Simulation summary

Si at a Σ = 13 (431)[-111] symmetric tilt GB in face-centred cubic Cu, one solute atom per 0.98 nm²
functional: DFT-PBEsol
remark: only its sign in r2SCAN was checked against measurements
Rice-Wang change in the work of separation per solute atom (negative if embrittling) (solute at its most stable site on either fracture surface): -0.05 eV

Nb at the coincidence interface of Ru(0001) with bcc Ta(110), one solute atom per 0.76 nm², matched at 6:5 surface cells, rotated by 19.5°, Ta strained by 0.2% and -1.8%
functional: RPBE
remark: the same calculation in r2SCAN missed its lab check; an idealized interface, with no sites tried inside the Ta; the conductor would break within itself first
Rice-Wang change in the work of separation per solute atom (negative if embrittling) (solute on the Ta fracture surface): 1.76 eV